Q: What does ωB97M-V//ωB97X-D3(BJ) give for the gas-phase dissociative ionization e⁻ + WCp2H → WCpH⁺ + Cp + 2 e⁻ (remark: not checked against measurements)?
A: The minimum energy thermochemically required for the reaction at 0 K is 11.72 eV.

Task: estimate the CCSD(T)//ωB97X-D3(BJ) result for the gas-phase dissociative electron attachment e⁻ + SiOFBr → SiFBr⁻ + O (remark: not checked against measurements).
Answer: minimum energy thermochemically required for the reaction at 0 K 4.49 eV